{"formula": "CaYBiSe4", "sg": "P2/m", "xc": "r²SCAN+rVV10 shifted to the HSE06 gap", "RI at 589 nm (8° from the c axis)": 2.89, "refractive index at 589 nm nearly normal to the bc plane": 3.10, "refractive index at 589 nm for light polarized along b": 3.16}
{"formula": "Pt14AuIn", "sg": "#38", "xc": "r2SCAN", "formation energy [eV/atom]": -0.1}
{"formula": "Sn2SeCl2", "sg": "#166", "xc": "HSE06", "theoretical VBM–CBM gap [eV]": 1.5}
{"formula": "NaLiY2F8", "sg": "#63", "xc": "r2SCAN", "electron effective mass mn* (density of states) [m0]": 0.66, "CB effective density of states at 300 K [cm⁻³]": 1.4e+19, "energy separation to the next conduction band [eV]": 0.64, "hole mass [m0]": 6.6, "mdh* [m0]": 7.7, "effective density of states at the valence band edge at 300 K [cm⁻³]": 5.4e+20}
{"formula": "NaTlTcBr6", "sg": "#163", "xc": "r²SCAN+rVV10", "electron effective mass mn* (density of states) [m0]": 6.1, "CB effective density of states at 300 K [cm⁻³]": 3.7e+20, "spacing of the two lowest conduction bands in the spin channel of the CBM [eV]": 0.00, "hole mass [m0]": 0.67, "mdh* [m0]": 0.62, "effective density of states at the valence band edge at 300 K [cm⁻³]": 1.2e+19}
{"formula": "MnHfBr6", "sg": "#163", "xc": "r²SCAN+U+rVV10", "3d-projected electron count per Mn site in the occupied bands": 5.2, "occupied Mn 3d band centre relative to the VBM [eV]": -3.05, "5d-projected electron count per Hf site in the occupied bands": 2.5, "4p-projected electron count per Br site in the occupied bands": 5.4, "occupied Br 4p band centre relative to the VBM [eV]": -1.95}
{"formula": "C12H16Br2N2Na2O7S2", "sg": "#5", "xc": "r²SCAN+rVV10", "bulk modulus B [GPa]": 13}
{"formula": "Ca3ZnSn2", "sg": "#62", "xc": "r2SCAN", "density of states at the Fermi level [per eV per atom]": 0.40}
{"formula": "ordered Hf0.75Ti0.25Zn", "sg": "#123", "xc": "r2SCAN", "abs(m_spin) on Ti (SOC) [Bohr magnetons]": 0.30}
{"formula": "Sc3HfBi4", "sg": "Cmmm", "xc": "r²SCAN+rVV10", "elastic stiffness C11 [GPa]": 123, "elastic stiffness C12 [GPa]": 23.7, "elastic stiffness C13 [GPa]": 69.8, "elastic stiffness C22 [GPa]": 170, "elastic stiffness C23 [GPa]": 23.5, "elastic stiffness C33 [GPa]": 123}
{"formula": "MgCd(AsO4)F", "sg": "#15", "xc": "r2SCAN", "electron effective mass mn* (density of states) [m0]": 0.36, "CB effective density of states at 300 K [cm⁻³]": 5.5e+18, "energy separation to the next conduction band [eV]": 2.72, "hole mass [m0]": 6.8, "mdh* [m0]": 8.3, "effective density of states at the valence band edge at 300 K [cm⁻³]": 6e+20}
{"formula": "AuGaAl", "sg": "P4/nmm", "xc": "r2SCAN", "unscreened Drude ħω_p [eV]": 7.56, "lowest unscreened intraband plasma energy over electric-field directions [eV]": 7.19, "lowest-energy plasmon [eV]": 15.17, "localized surface plasmon resonance quality factor −ε1/ε2 at 633 nm": 0.57, "solar-weighted absorptance of an optically thick sample [%]": 29, "T_vis of a 10 nm film [%]": 35}